Computed values

(112̄0) Pb₂SSe surface [P3m1], 10.1 Å thick layer; r2SCAN (remark: doubtful: it includes the strain energy of another functional's geometry); γ_surf 0.12 J m-2
LiCdPtSn [F4̄3m]; PBEsol; mean atomic volume 17.2 Å³ per atom
Ir₇Pt [P1̄], Ga(Pt), 1 out of 4; SevenNet-l3i5 (machine-learned potential); substitutional energy -0.95 eV
ScGe₂SbSe₅, Bi(Se) (next to 6 Ge) in a sheet, 5% Bi-doped; PBEsol; vertical distance between the top and bottom atoms 13.14 Å; mean dopant–neighbour distance over the 6 closest atoms 2.851 Å; change in the in-plane area per atom 0.122 %